NaY2CuS4 (space group C2/m) by DFT (r2SCAN) => theoretical density 3.68 g/cm³, signed distance to the hull of all other phases (positive above) 32 meV atom⁻¹, cohesive energy 4.97 eV atom⁻¹
MoMn3B4 (space group Pmn21) by DFT (r2SCAN) => theoretical density 6.94 g/cm³, signed distance to the hull of all other phases (positive above) 56 meV atom⁻¹, cohesive energy 5.44 eV atom⁻¹, density of states at the Fermi level 0.24 per eV per atom
WCr2MnB4 (space group Imm2) by DFT (PBE) => theoretical density 8.96 g/cm³, signed distance to the hull of all other phases (positive above) 24 meV atom⁻¹, cohesive energy 6.15 eV atom⁻¹, density of states at the Fermi level 0.51 per eV per atom
ThPtGe (space group P-62m) by DFT (r2SCAN) => theoretical density 12.74 g/cm³, cohesive energy 6.14 eV atom⁻¹, density of states at the Fermi level 0.143 per eV per atom
LaRh5 (space group P6/mmm) by DFT (r2SCAN) => theoretical density 10.48 g/cm³, signed distance to the hull of all other phases (positive above) 37 meV atom⁻¹, cohesive energy 5.52 eV atom⁻¹, density of states at the Fermi level 1.15 per eV per atom
RhVO4 (space group Cmmm) by DFT (PBE) => theoretical density 5.87 g/cm³, cohesive energy 5.52 eV atom⁻¹, density of states at the Fermi level 0.48 per eV per atom
FeCr3S6 (space group R3) by DFT (r2SCAN) => theoretical density 3.63 g/cm³, signed distance to the hull of all other phases (positive above) 30 meV atom⁻¹, cohesive energy 4.18 eV atom⁻¹
BiAu3O2Br2 (space group C2/m) by r2SCAN+rVV10 => theoretical density 9.59 g/cm³, signed distance to the hull of all other phases (positive above) 208 meV atom⁻¹, cohesive energy 3.17 eV atom⁻¹
MnWO4 (space group I4_1/a) by r2SCAN+U => theoretical density 7.25 g/cm³ [experimental value: MnWO4 (huebnerite, P2/c): density 7.12 g/cm³ (specific gravity)]
UCoC2 (space group P4/nmm) by DFT (r2SCAN) => theoretical density 12.06 g/cm³, cohesive energy 6.52 eV atom⁻¹, density of states at the Fermi level 0.58 per eV per atom
Li4PtSn3 (space group R-3m) by DFT (r2SCAN) => theoretical density 6.71 g/cm³, cohesive energy 3.13 eV atom⁻¹, density of states at the Fermi level 0.40 per eV per atom
Li3CuS2 (space group Ibam) by DFT (r2SCAN) => theoretical density 2.79 g/cm³, signed distance to the hull of all other phases (positive above) 26 meV atom⁻¹, cohesive energy 3.59 eV atom⁻¹
double perovskite Sr2CuOsO6 by DFT (r2SCAN) => theoretical density 7.10 g/cm³, signed distance to the hull of all other phases (positive above) 7 meV atom⁻¹, cohesive energy 5.23 eV atom⁻¹, density of states at the Fermi level 0.46 per eV per atom
Eu6Sn2NCl (space group Fm-3m) by DFT (r2SCAN) => theoretical density 6.92 g/cm³, cohesive energy 3.71 eV atom⁻¹, density of states at the Fermi level 0.25 per eV per atom
Ta3Ir (space group Pm-3n) by DFT (r2SCAN) => theoretical density 17.98 g/cm³, cohesive energy 8.29 eV atom⁻¹, density of states at the Fermi level 0.30 per eV per atom
La6NiAl2 (space group Immm) by DFT (r2SCAN) => theoretical density 5.71 g/cm³, signed distance to the hull of all other phases (positive above) 65 meV atom⁻¹, cohesive energy 4.17 eV atom⁻¹, density of states at the Fermi level 0.95 per eV per atom
Os2TaGa (space group Fm-3m) by DFT (r2SCAN) => theoretical density 17.59 g/cm³, cohesive energy 7.15 eV atom⁻¹, density of states at the Fermi level 0.04 per eV per atom
Ni2CuZn (space group I-4m2) by DFT (r2SCAN) => theoretical density 9.11 g/cm³, signed distance to the hull of all other phases (positive above) 50 meV atom⁻¹, cohesive energy 3.74 eV atom⁻¹, density of states at the Fermi level 0.70 per eV per atom
CaSiF6 (space group Fm-3m) by DFT (r2SCAN) => theoretical density 2.49 g/cm³, signed distance to the hull of all other phases (positive above) 5 meV atom⁻¹, cohesive energy 5.24 eV atom⁻¹ [experimental value: CaSiF6 (phase not stated): density 2.66 g/cm³ (291 K)]
Ba3MgSi2O8 (space group P-3m1) by DFT (r2SCAN) => theoretical density 5.18 g/cm³, signed distance to the hull of all other phases (positive above) 5 meV atom⁻¹, cohesive energy 6.07 eV atom⁻¹
RaSrCrTaO6 (space group F-43m) by DFT (r2SCAN) => theoretical density 8.22 g/cm³, cohesive energy 6.23 eV atom⁻¹
Li3Ni2RhO6 (space group C2) by r2SCAN+U => theoretical density 5.31 g/cm³, signed distance to the hull of all other phases (positive above) 23 meV atom⁻¹, density of states at the Fermi level 0.24 per eV per atom
Sr2AlOsO6 (space group Cmmm) by DFT (r2SCAN) => theoretical density 7.02 g/cm³, signed distance to the hull of all other phases (positive above) -21 meV atom⁻¹, cohesive energy 5.83 eV atom⁻¹
Ba(NH2)I (space group Pnma) by r2SCAN+rVV10 => theoretical density 4.17 g/cm³, signed distance to the hull of all other phases (positive above) -4 meV atom⁻¹, cohesive energy 3.70 eV atom⁻¹